Co4PtMn3 in R3m | MACE-MPA-0 (machine-learned potential) (remark: without LO-TO splitting) | maximum zone-center phonon frequency (no LO-TO splitting) 227 cm⁻¹
BiZrLu in P4/nmm | PET-OMat-S (machine-learned potential) (remark: without LO-TO splitting) | maximum zone-center phonon frequency (no LO-TO splitting) 194 cm⁻¹
SnHfZn3O7 in I4mm | MACE-MPA-0 (machine-learned potential) (remark: without LO-TO splitting) | maximum zone-center phonon frequency (no LO-TO splitting) 808 cm⁻¹
TiTaHfCo6Si6 in Fmm2 | PET-OMat-S (machine-learned potential) (remark: without LO-TO splitting) | maximum zone-center phonon frequency (no LO-TO splitting) 528 cm⁻¹
Ca2Ge3O8 in C2/m | rigid-ion Morse (force field) (remark: without LO-TO splitting) | maximum zone-center phonon frequency (no LO-TO splitting) 877 cm⁻¹
SnCs4O4 in C2/m | MACE-MPA-0 (machine-learned potential) (remark: doubtful: it relaxed to a cell whose proportions differ from the given one's by over 8%; without LO-TO splitting) | maximum zone-center phonon frequency (no LO-TO splitting) 544 cm⁻¹
GeNb2C2Sn in I-4m2 | PET-MAD-S 1.6 (machine-learned potential) (remark: doubtful: it relaxed to a cell whose proportions differ from the given one's by over 8%; without LO-TO splitting) | maximum zone-center phonon frequency (no LO-TO splitting) 650 cm⁻¹
SrAu4Sb2 in R-3m | PET-MAD-S 1.6 (machine-learned potential) (remark: without LO-TO splitting) | maximum zone-center phonon frequency (no LO-TO splitting) 139 cm⁻¹
Al4CuPtEu2 in Amm2 | PBEsol (remark: without LO-TO splitting) | maximum zone-center phonon frequency (no LO-TO splitting) 342 cm⁻¹
TiZrHf2O8 in P-42m, +1% biaxial strain in the (001) plane | PBEsol (remark: without LO-TO splitting) | maximum zone-center phonon frequency (no LO-TO splitting) 723 cm⁻¹
FeHfF6 in R-3 | MACE-MPA-0 (machine-learned potential) (remark: without LO-TO splitting) | maximum zone-center phonon frequency (no LO-TO splitting) 612 cm⁻¹
CAl4I6O in R3m | rVV10 (remark: without LO-TO splitting) | maximum zone-center phonon frequency (no LO-TO splitting) 2025 cm⁻¹
Ga3Zn3Ag2 in R32 | PBEsol (remark: without LO-TO splitting) | maximum zone-center phonon frequency (no LO-TO splitting) 257 cm⁻¹
Al6Cu2AgNi in P3m1 | PBEsol (remark: without LO-TO splitting) | maximum zone-center phonon frequency (no LO-TO splitting) 369 cm⁻¹
AgCu2Pd in P4/mmm | PET-OMat-S (machine-learned potential) (remark: without LO-TO splitting) | maximum zone-center phonon frequency (no LO-TO splitting) 213 cm⁻¹
CuNiPdSb in Pmmm | LDA (remark: without LO-TO splitting) | maximum zone-center phonon frequency (no LO-TO splitting) 225 cm⁻¹